Formula & Case & Method & Remark & 0 K thermochemical threshold energy [eV] \\
\hline
the gas-phase dissociative ionization e⁻ + MgCp(tBu) → Mg(tBu) + Cp⁺ + 2 e⁻ & - & ωB97M-V//ωB97X-D3(BJ) & not checked against measurements & 11.90 \\
electron-induced ion-pair dissociation of gaseous Cr(CO)4(OH2) into CO⁺ and Cr(CO)3(OH2)⁻ & - & B2GP-PLYP-D3(BJ)//ωB97X-D3(BJ) & not checked against measurements; a ground state's spin is unsure; spin-contaminated & 15.46 \\
gas-phase dissociative electron attachment e⁻ + PH(NEt2)2 → P(NEt2)2⁻ + H & - & B2GP-PLYP-D3(BJ)//ωB97X-D3(BJ) & not checked against measurements & 2.60 \\
gas-phase dissociative ionization e⁻ + HfCl2(NMe2)2 → HfCl2(NMe2) + NMe2⁺ (rearranged) + 2 e⁻ & - & r2SCAN-D4//ωB97X-D3(BJ) & not checked against measurements & 9.92 \\
gas-phase dissociative ionization e⁻ + Te(NEt2)(OH) → Te(NEt2)⁺ + OH + 2 e⁻ & - & B2GP-PLYP-D3(BJ)//ωB97X-D3(BJ) & not checked against measurements; a ground state's spin is unsure & 9.90 \\
ion-pair channel of gas-phase LaCl3(thf) under electron impact, e⁻ + LaCl3(thf) → LaCl3⁻ + C4H8O•⁺ + e⁻ & thf: tetrahydrofuran & r2SCAN-D4//ωB97X-D3(BJ) & not checked against measurements & 8.74 \\
gas-phase dissociative electron attachment e⁻ + NiCp(OH) → Ni(OH) + Cp⁻ & - & CCSD(T)//ωB97X-D3(BJ) & not checked against measurements; spin-contaminated & 2.11 \\
gas-phase dissociative electron attachment e⁻ + Co(CO)2(NO)(thf) → Co(CO)2(thf) + NO⁻ & thf: tetrahydrofuran & r2SCAN-D4//ωB97X-D3(BJ) & not checked against measurements & 2.12 \\
gas-phase ion-pair formation e⁻ + SeCl(NHtBu) → SeCl⁻ + NHtBu⁺ (rearranged) + e⁻ & - & B2GP-PLYP-D3(BJ)//ωB97X-D3(BJ) & not checked against measurements & 5.11 \\
gas-phase dissociative electron attachment e⁻ + NbHEt4 → NbEt4 + H⁻ & - & PBE0-D3(BJ)//ωB97X-D3(BJ) & not checked against measurements & 1.65 \\
electron-induced ion-pair dissociation of gaseous Mn(SiH3)(CO)4 into CO⁺ and Mn(SiH3)(CO)3⁻ & - & B2GP-PLYP-D3(BJ)//ωB97X-D3(BJ) & not checked against measurements; the double hybrid and the other functionals disagree; a ground state's spin is unsure & 15.01 \\
gas-phase ion-pair formation e⁻ + HfCl3(NMe2) → HfCl3⁻ + NMe2⁺ (rearranged) + e⁻ & - & r2SCAN-D4//ωB97X-D3(BJ) & not checked against measurements & 8.91 \\